* monoclinic hafnium oxide, H in an interstitial position paired with Hf-site Ti, spin-polarized, total moment 1 μB at charge state 0 and 0 μB at charge state -1, not the lowest-energy structure but a metastable one at charge state 0: HSE06 (remark: one charge is never the lowest (negative U); a lower electronic state was found; such values missed their lab check) E(q = 0, Req of q = -1) − E(q = 0, Req of q = 0) 3.23 eV, E(q = -1, Req of q = 0) − E(q = -1, Req of q = -1) 2.35 eV